Calculated properties

We ran DFT-r2SCAN on MgMoSe4Ti (space group #8) and found that its cell volume per atom is 20 A^3/atom.

We ran DFT-r2SCAN on Fe5Pd (space group #65) and found that its cell volume per atom is 12 A^3/atom.